formula	space group	functional	volume [Å^3/atom]
K2CuZnF6	P4/mmm	r²SCAN	13
La2CoNiSn4	Amm2	r²SCAN	24
Cs2PaCl6	P-3m1	r²SCAN+rVV10	32
Ra2PaAs3	C2/m	r²SCAN+rVV10	34